Q: What does MACE-MPA-0 (machine-learned potential) give for a boron atom occupying a carbon lattice site (BC) in rock-salt hafnium carbide in Fm-3m, no. 225 (1 in 16)?
A: The energy of substitution is 1.6 eV.